First-principles data

[ωB97M-V//ωB97X-D3(BJ)] gas-phase dissociative electron attachment e⁻ + Hf(EtCp)(NMe2)3 → Hf(EtCp)(NMe2)2⁻ + NMe2 (remark: not checked against measurements): 0 K thermochemical threshold energy = 3.88 eV
[CCSD(T)//ωB97X-D3(BJ)] gaseous BMe3(OH2), name: aquatrimethylboron (remark: not checked against measurements; the ion is at best metastable): VDE (fragmented anion, loosely held together) = 3.50 eV
[HSE06 ΔSCF on r²SCAN+rVV10 geometries] bare AlN(10-10), Mo atom (bonded to 2 O and 2 Cl, and to N of the surface) of intact adsorbed MoO2Cl2, coverage 1.08 per nm² (remark: its lab check passed, but had no case like this; partly dissociated, with a bond stretched by over 18%; its calibration, in a metal, may not carry over; at best metastable, as a reacted form is lower; less sure, as electrons probably drifted into a level that the hole pulls down; functionals disagree widely; less sure for a transition metal in a compound): Mo 3d5/2 binding energy (referenced to the vacuum level of the adsorbate-free surface, calibrated to one measured line) = 237.71 eV
[HISS] silicon dangling bond with two Si neighbors and one O neighbor, near the interface between Si(001) and SiO2, 1.2 Å into the Si from interface 1, total charge 0, reaction: Si• + HCl → Si-Cl + H (remark: one path at one site in one model; the released atom ends up bonded, not free; an end point may not be fully relaxed; the path dips below its end; not checked against measurements): final-state energy on the reaction path, measured from the unreacted neutral dangling bond and isolated HCl = -0.40 eV